Calculated properties

wurtzite ZnO, indium-nitrogen pair (In<sub>Zn</sub>–N<sub>O</sub>), most favourable atomic arrangement for each defect charge | HSE06 hybrid DFT (remark: not checked against measurements) | lowest eigenvalue of the elastic dipole tensor in charge state +1, with the Fermi level at the VBM (positive for lattice expansion): 5.6 eV | intermediate principal value of the force dipole tensor (elastic dipole, positive for dilation of the crystal) in the +1 charge state, E<sub>F</sub> at the valence band top: 10.4 eV | largest principal value of the elastic dipole tensor in charge state +1 with the Fermi level at the VBM (positive for lattice expansion): 10.9 eV
β-Ga2O3 in C2/m, Be on Ga's site next to Fe on Ga's site, in its lowest form at each charge | HSE06 hybrid DFT (remark: the supercell may bias an open shell's anisotropy; not checked against measurements) | lowest eigenvalue of the elastic dipole tensor in charge state -1, with the Fermi level at the VBM (positive for lattice expansion): -7.7 eV | intermediate principal value of the force dipole tensor (elastic dipole, positive for dilation of the crystal) in the -1 charge state, E<sub>F</sub> at the valence band top: -6.9 eV | largest principal value of the elastic dipole tensor in charge state -1 with the Fermi level at the VBM (positive for lattice expansion): -4.9 eV